{"compound": "Sr6AlMo3O14", "space_group": "C2", "method": "r2SCAN+U and HSE06", "static dielectric constant": 22.2}
{"compound": "AgRh2F12", "space_group": "P-1", "method": "r2SCAN+rVV10", "Ag RMS displacement per axis at 298 K [Å]": 0.138, "Rh RMS displacement per axis at 298 K [Å]": 0.139, "F RMS displacement per axis at 298 K [Å]": 0.175}
{"compound": "BaSeS3", "space_group": "Pnma", "method": "r2SCAN+rVV10", "mean force-constant self-term for Ba [N/m]": 55, "mean force-constant self-term for Se [N/m]": 220, "mean force-constant self-term for S [N/m]": 98}
{"compound": "RbBiS2", "space_group": "R-3m", "method": "HSE06+SOC", "ratio of a-axis electrical conductivity to relaxation time at 900 K without doping [×10¹⁸ per Ω m s]": 0.0031, "intrinsic c-axis conductivity per unit relaxation time (σc/τ) at T = 900 K [×10¹⁸ per Ω m s]": 0.00024}